DFT results

Calculations on Sc6FeGa2 in P-62m with r2SCAN yield an average atomic basin volume of scandium from Bader analysis of 13.8 Å3, an average atomic basin volume of iron from Bader analysis of 34.4 Å3 and an average atomic basin volume of gallium from Bader analysis of 34.1 Å3.

Calculations on CsZn2CrBr8 in R-3 with r2SCAN+U+rVV10 yield an average atomic basin volume of cesium from Bader analysis of 38.2 Å3, an average atomic basin volume of zinc from Bader analysis of 13.8 Å3, an average atomic basin volume of chromium from Bader analysis of 10.3 Å3 and an average atomic basin volume of bromine from Bader analysis of 34.2 Å3.

Calculations on Sr3GeS4 in Pmm2 with r2SCAN+rVV10 yield an average atomic basin volume of strontium from Bader analysis of 18.6 Å3, an average atomic basin volume of germanium from Bader analysis of 20.9 Å3 and an average atomic basin volume of sulfur from Bader analysis of 32.7 Å3.

Calculations on C8H18ClLiN2O4 in Fdd2 with r2SCAN+rVV10 yield an average atomic basin volume of lithium from Bader analysis of 2.9 Å3, an average atomic basin volume of carbon from Bader analysis of 8.2 Å3, an average atomic basin volume of oxygen from Bader analysis of 17.7 Å3, an average atomic basin volume of nitrogen from Bader analysis of 8.7 Å3, an average atomic basin volume of hydrogen from Bader analysis of 5.8 Å3 and an average atomic basin volume of chlorine from Bader analysis of 37.0 Å3.

With r2SCAN, we obtain for Cu2ZrSb2O4Se2 in I4/mmm an average atomic basin volume of copper from Bader analysis of 12.4 Å3, an average atomic basin volume of zirconium from Bader analysis of 10.2 Å3, an average atomic basin volume of antimony from Bader analysis of 16.8 Å3, an average atomic basin volume of oxygen from Bader analysis of 11.9 Å3 and an average atomic basin volume of selenium from Bader analysis of 23.1 Å3.

Calculations on Pt2Si in P-62m with r2SCAN yield an average atomic basin volume of platinum from Bader analysis of 17.7 Å3 and an average atomic basin volume of silicon from Bader analysis of 8.4 Å3.

Calculations on NaCaRh4Ge4 in P4/mmm with r2SCAN yield an average atomic basin volume of sodium from Bader analysis of 9.0 Å3, an average atomic basin volume of calcium from Bader analysis of 13.4 Å3, an average atomic basin volume of rhodium from Bader analysis of 20.0 Å3 and an average atomic basin volume of germanium from Bader analysis of 18.8 Å3.

Calculations on Ba4Se3Cl in I4/mmm with r2SCAN+rVV10 yield an average atomic basin volume of barium from Bader analysis of 29.1 Å3, an average atomic basin volume of selenium from Bader analysis of 42.5 Å3 and an average atomic basin volume of chlorine from Bader analysis of 33.8 Å3.